First-principles data

Formula  Method  Remark  Result  observed
P-3m1 Co2AlSi2(11-20) on Fd-3m Ag2MoO4(110)  r²SCAN+rVV10 with HSE06 band edges  this method failed a lab check: a barrier's change between two metals on one substrate  electron barrier height 1.48 eV; hole barrier height 2.02 eV  -
Ru contact to GaAs (110)  r²SCAN with HSE06 band edges  this method failed a lab check: a barrier's change between two contacts on one III–V crystal; this method failed a lab check: a barrier's change between two nitrides or other such compounds on Si or Ge  electron barrier height 0.34 eV; hole barrier height 0.89 eV  Ru on GaAs: Schottky barrier for electrons 0.86 eV (film, 1e+16 carriers per cm³, MOCVD-grown GaAs, metal deposited in UHV, I-V)
amorphous Si0.9Pr0.1O1.95 on GaN  r²SCAN with hybrid band edges  a learned potential made the glass; this method failed a lab check: barrier for electrons; 4f levels left out  barrier height for electrons going from the semiconductor to the insulator 3.583 eV  -
AgMg (110) in contact with Zr-terminated CaZrO3 (010)  r²SCAN+rVV10 with HSE06 band edges  -  electron barrier height 1.63 eV  -
Ni contact to β-Ga2O3 (001)  r²SCAN with HSE06 band edges  this method failed its lab check  electron barrier height 1.00 eV; hole barrier height 3.19 eV  Ni on Ga2O3 (β): Schottky barrier for electrons 1.1 eV (2.8e+17 carriers per cm³, n-type, H3PO4 etched, ideality factor 1.05, I-V and C-V)
MAX-phase Zr2InN (0001)/α-Al4SiC4 (10-10) contact  r²SCAN+rVV10 with HSE06 band edges  this method failed a lab check: a barrier's change between two metals on one substrate  electron barrier height 0.19 eV; hole barrier height 1.74 eV  -
Os(0001) on ZnO(10−10) (wurtzite structure)  r²SCAN+rVV10 with HSE06 band edges  -  electron barrier height 0.30 eV  -
marcasite-type CuSe2 (010)/orthorhombic Rb2ZnCl4 (010) contact  r²SCAN+rVV10 with HSE06 band edges  this method failed a lab check: a barrier's change between two metals on one substrate  electron barrier height 3.07 eV; hole barrier height 2.89 eV  -
cubic Ir (111)/tetragonal NiF2 (101) contact  r²SCAN+rVV10 with HSE06 band edges  this method failed a lab check: a barrier's change between two metals on one substrate  electron barrier height 3.04 eV; hole barrier height 2.95 eV  -
B2 ErMg (100)/hexagonal InN (11-20) contact  r²SCAN+rVV10 with HSE06 band edges  this method failed a lab check: a barrier's change between two metals on one substrate; 4f levels left out  electron barrier height -0.78 eV; hole barrier height 1.46 eV  -
Ir (001) in contact with NaF (001)  r²SCAN+rVV10 with HSE06 band edges  -  electron barrier height 4.85 eV  -
rock-salt GdSb (100)/orthorhombic Sr2Nb2O7 (010) contact  r²SCAN+rVV10 with HSE06 band edges  this method failed a lab check: a barrier's change between two metals on one substrate; 4f levels left out  electron barrier height 0.19 eV; hole barrier height 3.86 eV  -